Computed values

Task: estimate the LDA result for the neutral Mo vacancy in A15 Mo3Ge (32-atom cell, Ge-rich) (remark: doubtful: it includes the strain energy of another functional's geometry).
Answer: E_form 1.93 eV

Q: What does rev-vdW-DF2 give for a neutral Cd-on-Zn antisite (site 1 of 2) in Cd2ZnS2Se (Cm) (24-atom cell, from the pure elements) (remark: doubtful: it includes the strain energy of another functional's geometry)?
A: The E_form is 0.33 eV.

Task: estimate the optB88-vdW result for the neutral La vacancy in LaZn4 (Cmcm) (30-atom cell, Zn-rich) (remark: doubtful: it includes the strain energy of another functional's geometry).
Answer: E_form 2.63 eV

Task: estimate the r2SCAN+rVV10 result for the neutral Ca vacancy in CaSnBr4 (C2/m) (36-atom cell, from the pure elements).
Answer: E_form 6.42 eV

Task: estimate the MACE-MPA-0 (machine-learned potential) result for the neutral Y vacancy (site 4 of 4) in Y6ScInN8 (P2/m) (32-atom cell, from the pure elements).
Answer: E_form 7.34 eV

Task: estimate the HSE06 result for the neutral Se vacancy in KAuSe2 (P4/mbm) (32-atom cell, from the pure elements) (remark: doubtful: it includes the strain energy of another functional's geometry).
Answer: E_form 1.57 eV

Q: What does HSE06 give for a neutral Li interstitial in LiH2SeI (Pmma) (40-atom cell, from the pure elements) (remark: doubtful: it includes the strain energy of another functional's geometry)?
A: The E_form is -0.20 eV.

Q: What does GGA-PBEsol give for a neutral C vacancy (site 3 of 3) in Ti5TaC5 (P-1) (33-atom cell, from the pure elements) (remark: doubtful: it relaxed to a cell whose proportions differ from the given one's by over 8%)?
A: The E_form is 1.15 eV.

Q: What does PET-MAD-S 1.6 (machine-learned potential) give for the neutral Bi vacancy in Sc4BiAs2 (P2_1/m) (28-atom cell, from the pure elements)?
A: The E_form is 3.39 eV.

Task: estimate the LDA result for a neutral Ba-on-Sr antisite in Ba2SrCa (P4mm) (32-atom cell, from the pure elements) (remark: doubtful: it includes the strain energy of another functional's geometry).
Answer: E_form -0.06 eV

Task: estimate the HSE06 result for neutral interstitial O in Ta13W3 (Amm2) (32-atom cell, Ta-rich) (remark: doubtful: it includes the strain energy of another functional's geometry).
Answer: E_form -3.96 eV

Q: What does HSE06 give for the neutral Hf vacancy in HfCrAlC (P-6m2) (32-atom cell, from the pure elements) (remark: doubtful: it includes the strain energy of another functional's geometry)?
A: The E_form is 4.87 eV.

Task: estimate the r2SCAN+D3(BJ) result for the neutral Zr vacancy in Sc2ZrAl6 (P6/mmm) (54-atom cell, from the pure elements).
Answer: E_form 2.80 eV

Task: estimate the MS0 result for a neutral In-on-Sb antisite (site 1 of 3) in In3Al4As4Sb3 (Cm) (42-atom cell, from the pure elements) (remark: doubtful: it includes the strain energy of another functional's geometry).
Answer: E_form 2.13 eV

Q: What does rMS-RPBEl give for the neutral As vacancy in Pa3As4 (I-43d) (28-atom cell, As-rich) (remark: doubtful: it includes the strain energy of another functional's geometry)?
A: The E_form is 3.24 eV.

Q: What does r²SCAN give for a neutral O interstitial in Hf2Pt2S3Se5 (P3m1) (48-atom cell, from the pure elements) (remark: doubtful: it includes the strain energy of another functional's geometry)?
A: The E_form is -1.33 eV.

Task: estimate the GGA-PBEsol result for the neutral Fe vacancy in FeNi7 (I4/mmm) (32-atom cell, Fe-rich).
Answer: E_form 2.02 eV

Task: estimate the MACE-MPA-0 (machine-learned potential) result for the neutral S vacancy in Zr4P3S (R-3m) (32-atom cell, from the pure elements).
Answer: E_form 2.75 eV

Task: estimate the r²SCAN result for a neutral K vacancy (next to 4 F and 2 H) in K3H2F (I4/mmm) (30-atom cell, from the pure elements).
Answer: E_form 3.52 eV

Task: estimate the r²SCAN result for a neutral Ba-on-Cu antisite in Ba3Cu3Si2 (R-3m) (32-atom cell, from the pure elements).
Answer: E_form 2.25 eV

Q: What does r2SCAN+D3(BJ) give for a neutral Sn vacancy in Sc2ZnSnN4 (Pm) (32-atom cell, from the pure elements) (remark: doubtful: it includes the strain energy of another functional's geometry)?
A: The E_form is 7.28 eV.

Task: estimate the GGA-PBEsol result for the neutral Tb vacancy in TbFe2Si2 (I4/mmm) (25-atom cell, from the pure elements) (remark: not the ground state).
Answer: E_form 5.39 eV

Task: estimate the r²SCAN result for the neutral Y vacancy in YInSe2 (R3m) (28-atom cell, from the pure elements).
Answer: E_form 4.77 eV

Task: estimate the r²SCAN result for the neutral Se vacancy in Cs2SeF2Cl4 (I4/mmm) (36-atom cell, from the pure elements).
Answer: E_form 7.59 eV

Task: estimate the PET-OMAD-S (machine-learned potential) result for a neutral Pt-on-Sc antisite in ScPtZn (Cmcm) (36-atom cell, from the pure elements).
Answer: E_form 1.89 eV

Q: What does r2SCAN+SOC give for a neutral Sc-on-In antisite (4-fold site) in ScIn2S4 (Imma) (28-atom cell, from the pure elements)?
A: The E_form is -2.88 eV.

Task: estimate the GGA-PBEsol result for a neutral As vacancy (site 2 of 2) in Ga5As2Sb3 (Cm) (30-atom cell, from the pure elements) (remark: doubtful).
Answer: E_form 2.73 eV

Q: What does r2SCAN+SOC give for the neutral In vacancy in MgTiPdIn (P4mm) (32-atom cell, from the pure elements) (remark: doubtful: it includes the strain energy of another functional's geometry)?
A: The E_form is 1.63 eV.

Task: estimate the SevenNet-l3i5 (machine-learned potential) result for the neutral Ba vacancy (site 2 of 2) in Ba6NO3F2 (C2/m) (36-atom cell, from the pure elements).
Answer: E_form 0.57 eV

Q: What does vdW-DF-cx give for a neutral Hg-on-Zn antisite (site 4 of 4) in HgZn2SeTe2 (P3m1) (36-atom cell, from the pure elements) (remark: doubtful: it includes the strain energy of another functional's geometry)?
A: The E_form is 0.42 eV.

Task: estimate the PET-OMat-S (machine-learned potential) result for neutral interstitial H in SrIn6Ga2 (P4/mmm) (36-atom cell, from the pure elements) (remark: doubtful: it relaxed to a cell whose proportions differ from the given one's by over 8%).
Answer: E_form 0.48 eV

Q: What does optB88-vdW give for the neutral Pt vacancy (site 3 of 7) in Pt7PdGe2Si6 (Pm) (32-atom cell, from the pure elements) (remark: doubtful: it includes the strain energy of another functional's geometry)?
A: The E_form is 0.71 eV.